HSE06 run on a vacancy of S beside a vacancy of S across the layer in free-standing monolayer SnS (puckered) (remark: not checked against measurements) finished: formation energy when neutral (from α-S) = 3.96 eV, formation energy when neutral (Sn-rich) = 2.32 eV, formation energy when neutral (S-rich) = 3.96 eV
optB88-vdW//rev-vdW-DF2 run on the reaction N2H4* → NH2NH* + H* on Mo(110) precovered with 1.7 (CH3)3CN per nm², 1.75 nm² cell (remark: not checked against measurements) finished: reaction energy (each species adsorbed separately) = -1.34 eV
r2SCAN run on monoclinic (P21/c) ZrO2 with La on 6.25% of the cation sites and compensating vacancies on 1.56% of the O sites, clamped to the polar phase's (111) plane at 0% biaxial strain, in its own lowest orientation, one quasi-random Zr30La2O63 cell (remark: not checked against measurements) finished: mean static permittivity (at fixed strain) = 22.9, static permittivity normal to the film (at fixed strain, with its long axis at about 55° to the film's normal, its twofold axis at about 55° to the film's normal and the normal within its obtuse angle) = 24.8, mean optical permittivity = 5.02, lowest principal static permittivity (at fixed strain) = 20.7, middle principal static permittivity (at fixed strain) = 22.6, highest principal static permittivity (at fixed strain) = 25.5
r²SCAN+rVV10 run on BPSG oxide with atomic ratios B/Si = 3/14 and P/Si = 2/14 (simulation cell Si28B6P4O75), reaction P=O + NH3 → P(NH2)-OH of one molecule with one P=O bond, at one 1.45 Å bond picked for a low transition state, with the attacked P bonded to O at 1.45, O at 1.56, O at 1.57 and O at 1.58 Å, and the double bond's O to P at 1.45 Å, the 1st of 2 such, at the transition state (remark: the glass is a bond-switching model) finished: Bader charge of the attacked P = 3.70 e, Bader charge of the double bond's O = -1.41 e, Bader charge of the molecule's N = -1.46 e, Bader charge of the transferred H = 0.59 e